Computed values

AgAu9In2 (space group P4/mmm, tetragonal), paired Ag-on-In and In-on-Ag antisites, charge: 0 by DFT (r2SCAN) => site-exchange energy for two neighboring atoms -0.13 eV
C15 YIr2 (space group Fd-3m, cubic), paired Ir-on-Y and Y-on-Ir antisites, charge: 0 by DFT (r2SCAN) => site-exchange energy for two neighboring atoms 4.57 eV
Ho6CoTe2 (space group P-62m), Co and Te on each other's sites, charge: 0 by r²SCAN+rVV10 => site-exchange energy for two neighboring atoms 1.76 eV
ZnV2O6 (space group Pbcn), V and Zn on each other's sites, charge: 0 by DFT (r2SCAN) => site-exchange energy for two neighboring atoms 1.68 eV
zinc-blende aluminum phosphide (space group F-43m, cubic), paired Al-on-P and P-on-Al antisites, charge: 0 by DFT (r2SCAN) => site-exchange energy for two neighboring atoms 5.32 eV
α-ThSi2-type LaGe2 (space group I41/amd), Ge and La on each other's sites, charge: 0 by DFT (r2SCAN) (remark: ends as another defect, in which an exchanged atom lies far from the site that it was given) => site-exchange energy for two neighboring atoms 4.88 eV
K2NiF4-type calcium orthogermanate, paired Ca-on-Ge and Ge-on-Ca antisites, charge: 0 by DFT (r2SCAN) => site-exchange energy for two neighboring atoms 4.55 eV
Hf4CuP (space group P4/mcc, tetragonal), paired Cu-on-Hf and Hf-on-Cu antisites, charge: 0 by DFT (r2SCAN) => site-exchange energy for two neighboring atoms 2.53 eV
bismuth oxytelluride (Bi2O2Te) (space group I4/mmm, tetragonal), paired Bi-on-Te and Te-on-Bi antisites, charge: 0 by DFT (r2SCAN) => site-exchange energy for two neighboring atoms 2.97 eV
SrPtIn (space group Pnma, orthorhombic), paired In-on-Pt and Pt-on-In antisites, charge: 0 by DFT (r2SCAN) => site-exchange energy for two neighboring atoms 1.60 eV
La2Ag2O5 (space group C2/m), Ag and La on each other's sites, charge: 0 by DFT (r2SCAN) => site-exchange energy for two neighboring atoms 0.88 eV
MgIr3Si7 (space group R-3c, rhombohedral), paired Ir-on-Si and Si-on-Ir antisites, charge: 0 by DFT (r2SCAN) => site-exchange energy for two neighboring atoms 2.32 eV
bixbyite scandium oxide, paired O-on-Sc and Sc-on-O antisites, charge: 0 by DFT (r2SCAN) (remark: ends as another defect, in which an exchanged atom lies far from the site that it was given) => site-exchange energy for two neighboring atoms 15.48 eV
Pt2Ge3 (space group Pnma, orthorhombic), paired Ge-on-Pt and Pt-on-Ge antisites, charge: 0 by DFT (r2SCAN) => site-exchange energy for two neighboring atoms 2.72 eV
Ba3Ge4 (space group Cmmm, orthorhombic), paired Ba-on-Ge and Ge-on-Ba antisites, charge: 0 by DFT (r2SCAN) (remark: ends as another defect, in which an exchanged atom lies far from the site that it was given) => site-exchange energy for two neighboring atoms 2.63 eV
calcio-olivine (dicalcium silicate), paired Ca-on-Si and Si-on-Ca antisites, charge: 0 by DFT (r2SCAN) => site-exchange energy for two neighboring atoms 4.57 eV
Y4RuCu3 (space group P4/mmm, tetragonal), paired Cu-on-Ru and Ru-on-Cu antisites, charge: 0 by DFT (r2SCAN) => site-exchange energy for two neighboring atoms 0.03 eV
ZrMnSi2 (space group Immm, orthorhombic), paired Mn-on-Si and Si-on-Mn antisites, charge: 0 by DFT (r2SCAN) => site-exchange energy for two neighboring atoms 2.13 eV
L12 Ni3Ge (space group Pm-3m, cubic), paired Ge-on-Ni and Ni-on-Ge antisites, charge: 0 by DFT (r2SCAN) => site-exchange energy for two neighboring atoms 1.72 eV
ordered GeSe0.875S0.125 (space group P-1, triclinic), paired S-on-Se and Se-on-S antisites, charge: 0 by r²SCAN+rVV10 => site-exchange energy for two neighboring atoms 0.00 eV
BaZn2Si2O7 (space group Cmcm, orthorhombic), paired Si-on-Zn and Zn-on-Si antisites, charge: 0 by DFT (r2SCAN) => site-exchange energy for two neighboring atoms 2.53 eV
TmCoGa5 (space group P4/mmm, tetragonal), paired Co-on-Ga and Ga-on-Co antisites, charge: 0 by DFT (r2SCAN) => site-exchange energy for two neighboring atoms 2.36 eV
Sc6TeO12 (space group R-3), Sc and Te on each other's sites, charge: 0 by DFT (r2SCAN) => site-exchange energy for two neighboring atoms 2.66 eV
TiSb2 (space group I4/mcm), Sb and Ti on each other's sites, charge: 0 by DFT (r2SCAN) => site-exchange energy for two neighboring atoms 3.82 eV
U3ZrSb5 (space group P6_3/mcm, hexagonal), paired U-on-Zr and Zr-on-U antisites, charge: 0 by r²SCAN+rVV10 => site-exchange energy for two neighboring atoms 1.57 eV
MoO(PO4) (space group P4/n, tetragonal), paired O-on-P and P-on-O antisites, charge: 0 by r²SCAN+U+rVV10 (remark: ends as another defect, in which an exchanged atom lies far from the site that it was given) => site-exchange energy for two neighboring atoms 11.37 eV
Heusler ScPd2Al (space group Fm-3m), Al and Sc on each other's sites, charge: 0 by DFT (r2SCAN) => site-exchange energy for two neighboring atoms 0.92 eV
η-Nb3Fe3N, paired Fe-on-Nb and Nb-on-Fe antisites, charge: 0 by DFT (r2SCAN) => site-exchange energy for two neighboring atoms 1.69 eV
NiCo4VS8 (space group R3m, rhombohedral), paired Co-on-V and V-on-Co antisites, charge: 0 by DFT (r2SCAN) => site-exchange energy for two neighboring atoms 0.10 eV
infinite-layer SrCuO2 (space group P4/mmm), Cu and Sr on each other's sites, charge: 0 by DFT (r2SCAN) (remark: ends as another defect, in which an exchanged atom lies far from the site that it was given) => site-exchange energy for two neighboring atoms 3.15 eV
orthorhombic silver sulfate (space group Fddd, orthorhombic), paired O-on-S and S-on-O antisites, charge: 0 by DFT (r2SCAN) (remark: ends as another defect, in which an exchanged atom lies far from the site that it was given) => site-exchange energy for two neighboring atoms 9.73 eV
La2Zr2O7 (space group Fd-3m), La and Zr on each other's sites, charge: 0 by DFT (r2SCAN) => site-exchange energy for two neighboring atoms 2.30 eV